Simulation summary

Compound  Space group  Case  Theory  Remark  ΔE_sub [eV]
beta-Nb2C  P-31m  nitrogen atom occupying a carbon lattice site (site 2 of 2), 1 in every 9 substituted  optPBE-vdW  -  -1.45
palladium manganese telluride (Pd2MnTe4)  I41/amd  arsenic atom occupying a tellurium lattice site, 1 in every 16 substituted  HSE06  doubtful  0.34
intermetallic AuAg2  Fddd  palladium atom occupying a gold lattice site, 1 in every 8 substituted  TM  doubtful: it includes the strain energy of another functional's geometry  -0.08
SbTe  P-3m1  rhenium atom occupying an antimony lattice site (site 2 of 3), 1 in every 18 substituted  MACE-MPA-0 (machine-learned potential)  doubtful: it includes the strain energy of another functional's geometry  1.52
ordered TiPtSe3.5Te0.5  Pm  molybdenum atom occupying a platinum lattice site (next to 5 Se and 1 Te), 1 in every 4 substituted  r2SCAN+rVV10  -  0.54
tetragonal perovskite SrRuO3  I4/mcm  zirconium atom occupying a strontium lattice site, 1 in every 8 substituted  PBEsol  doubtful  -0.57
platinum palladium aluminum silicide (PtPd3Al3Si)  R3  gallium atom occupying a platinum lattice site, 1 in every 4 substituted  MACE-MPA-0 (machine-learned potential)  -  2.61
Y4RuIr  C2/c  Ta substituting for Y (12-fold site), 1 in 16  optB88-vdW  doubtful: it includes the strain energy of another functional's geometry  1.23
Ti6PdBi  Pm-3  Sb substituting for Bi, 1 in 4  PET-OMAD-S (machine-learned potential)  -  -1.03
hafnium zirconium molybdenum nitride (HfZrMoN3)  P63mc  oxygen atom occupying a nitrogen lattice site (next to 3 Hf and 3 Mo), 1 in every 24 substituted  r²SCAN  -  -1.43
molybdenum phosphide (MoP)  P3m1  yttrium atom occupying a molybdenum lattice site, 1 in every 18 substituted  PBEsol  -  0.51
silver chromium manganese selenide (AgCr4MnSe8)  I-4m2  sulfur atom occupying a selenium lattice site (next to 3 Cr and 1 Mn), 1 in every 16 substituted  PBEsol  -  -0.30
intermetallic Sc2Ru3Sn  P-3m1  iron atom occupying a ruthenium lattice site (next to 6 Sc and 2 Sn), 1 in every 18 substituted  HSE06  -  0.82
PdAu3In  C2/c  Cd substituting for In, 1 in 6  r²SCAN  -  0.14
magnesium hafnium tin oxide (Mg4HfSnO8)  F-43m  antimony atom occupying a tin lattice site, 1 in every 4 substituted  r²SCAN  doubtful  1.82
niobium tungsten vanadium sulfide (NbWV2S8)  Imm2  chlorine atom occupying a sulfur lattice site (site 2 of 4), 1 in every 16 substituted  r2SCAN+D3(BJ)  -  -0.45
InClBr2  P1  selenium atom occupying a chlorine lattice site (site 2 of 2), 1 in every 8 substituted  HSE06+D3(BJ)  doubtful: it includes the strain energy of another functional's geometry  2.34
lithium barium platinum oxide (LiBa2PtO6)  Fm-3m  palladium atom occupying a platinum lattice site, 1 in every 4 substituted  LDA  doubtful: it includes the strain energy of another functional's geometry  1.86
niobium germanide (NbGe2)  P3212  vanadium atom occupying a niobium lattice site, 1 in every 9 substituted  r2SCAN+SOC  doubtful: it includes the strain energy of another functional's geometry  0.75
Y8GeP3Te4  R-3m  I substituting for Te (site 1 of 2), 1 in 8  PBEsol  -  0.66
Cu3VS3Te  R3m  arsenic atom occupying a tellurium lattice site, 1 in every 4 substituted  LDA  doubtful: it includes the strain energy of another functional's geometry  1.04
β-B3Si  -  chromium atom occupying a boron lattice site (site 2 of 4), 1 in every 24 substituted  HSE06  doubtful: it includes the strain energy of another functional's geometry  4.07
barium strontium manganese oxide (BaSrMnO4)  I4mm  yttrium atom occupying a strontium lattice site, 1 in every 4 substituted  PBEsol  -  -1.56
yttrium indium telluride (Y10In3Te3)  P-62m  sulfur atom occupying a tellurium lattice site, 1 in every 6 substituted  r²SCAN  -  -0.27